- Al_4 cluster on the clean TiN(100) surface, lowest-energy geometry found, no chemical reaction with the support: PBEsol (remark: the same calculation in r2SCAN+rVV10 missed its lab check) binding energy per atom against isolated adatoms (positive if bound) 0.66 eV, energy to detach one atom as an isolated adatom 1.15 eV, energy per atom relative to the bulk metal 0.35 eV, binding energy per atom against free atoms (positive if bound) 3.46 eV, energy to split into adsorbed clusters of 2 and 2 atoms 0.95 eV
- Ir_2 adsorbed on F-covered α-cristobalite SiO2(101) (4.9 F/nm²), lowest-energy geometry found, no chemical reaction with the support: HSE06+D3(BJ)//r²SCAN+rVV10 (remark: the same calculation in r2SCAN+rVV10 missed its lab check; an atom lies within the surface; rests on an intact structure that is metastable against reacting with the surface) binding energy per atom against isolated adatoms (positive if bound) 1.55 eV, energy to detach one atom as an isolated adatom 3.11 eV